| Formula | Symmetry | Functional | Remark | Energy of mixing from Ba2Ca2SbBiS and Pb2Ca2SbBiS in the I4mm structure [meV/atom] |
|---|---|---|---|---|
| BaPbCa2SbBiS | I4mm | MACE-MPA-0 (machine-learned potential) | doubtful: the cell and its end members may not have kept one structure | -12.27 |